* ScGaO3 (C2/c): SevenNet-l3i5 (machine-learned potential) volume per atom 12.1 Å3/atom
* chalcopyrite AgAlSe2 (I-42d), -1% biaxial strain in the (001) plane: SevenNet-l3i5 (machine-learned potential) strain energy E_s 0.762 meV atom⁻¹, mean in-plane normal stress in the tension-positive convention -0.482 GPa
* MnB4 (#58), (100) biaxial strain, ε_∥ = +3%, ε_⊥ = 0: r²SCAN net magnetization 0.15 μ_B/atom
* Co2Ni3Cu2Al7 (#38): MS1 (remark: doubtful: it includes the strain energy of another functional's geometry) ΔE_f -0.57 eV per atom
* V5CuC2 (#71), with the lattice vectors of V5AuC2: vdW-DF-cx computed energy gap 0.00 eV
* Hf2Sn3S6Se4 (#156), under 2 GPa: HSE06+D3 volumetric strain -6.959 %
* Sr2ZnH6 (#139): TASK computed direct gap E_g,dir 3.755 eV
* RuAg2O2F4 (#12): GGA-PBEsol computed energy gap 0.65 eV